[hybrid DFT (HSE06)] polar orthorhombic hafnium oxide (space group #29), H interstitial defect complexed with substitutional Ta on the Hf site, charge -3, spin 1/2, about C1 symmetry, nucleus: Hf with 8 O at 2.03 to 2.61 Å, 3.65 Å from the atom with the most spin (remark: the electron may be partly the host's own): local spin population from Voronoi analysis = 0.005 electrons, d contribution to the site's PAW-sphere spin magnetisation = 0.004 electrons